Computed values

Pt deposited on Ga2AsSb(001) was studied in r²SCAN with HSE06 band edges (remark: this method failed a lab check: a barrier's change between two contacts on one III–V crystal; this method failed a lab check: a barrier's change between two nitrides or other such compounds on Si or Ge), where its barrier height Φ_Bn equals 0.255 eV and its barrier height Φ_Bp equals 0.157 eV.

hexagonal WN(10-12) on a rock-salt MgO(100) substrate, fit 2 was studied in r²SCAN+rVV10 with HSE06 band edges (remark: this method failed a lab check: a barrier's change between two metals on one substrate), where its barrier height Φ_Bn equals 2.79 eV and its barrier height Φ_Bp equals 3.90 eV.

fcc Au(111) on cubic BAs(111)A, fit 3 was studied in r²SCAN+rVV10 (remark: this method failed a lab check: work of separation), where its W_sep equals 1.86 J m⁻².

Within r²SCAN+rVV10, P213 RhSi(100) on P63/mmc BaNiO3(11-20) (remark: this method failed a lab check: work of separation) is found to have a W_sep of 1.73 J m⁻².

Within DFT-r2SCAN, the Ti3P (121) surface [#86] is found to have a workfunction of 3.99 eV.

cubic KCl(100) on rhombohedral RbSmSe2(0001) was studied in r²SCAN+rVV10, where its W_sep equals 0.152 J m⁻², its shortest interfacial contact distance equals 3.21 Å and its interfacial dipole equals 1.04 eV.

Fm-3m PbF2(111) on I222 Ag2BaSnS4(100) was studied in r²SCAN+rVV10, where its W_sep equals 0.688 J m⁻², its shortest interfacial contact distance equals 2.53 Å and its interfacial dipole equals -0.350 eV.

Fm-3m Cu(110) on Cmc21 Ge2ON2(110) was studied in r²SCAN+rVV10 (remark: this method failed a lab check: work of separation), where its W_sep equals 1.93 J m⁻².